Computed values

crystal; symmetry; functional; remark; result
Ge2Si17; Imma, no. 74; HSE06 hybrid DFT; -; computed band gap E_g 0.9 eV
SbP4O12; P-1, no. 2; r2SCAN+rVV10; -; "shear modulus 18 GPa; tensile modulus 47 GPa"
copper(II) chromate; Imma, no. 74; r2SCAN+U; -; "maximum magnetic moment on an individual atom 0.71 μB; spontaneous magnetization 0.00 T; energy advantage of parallel spin alignment over the best alternative arrangement -3 meV per magnetic atom"
NaTi5O4; R3m, no. 160; r2SCAN+rVV10; the magnetic order is undecided; "maximum magnetic moment on an individual atom 0.41 μB; spontaneous magnetization 0.06 T; magnitude of the spin polarization at the Fermi level 5 %; energy advantage of parallel spin alignment over the best alternative arrangement 0.0 meV per magnetic atom"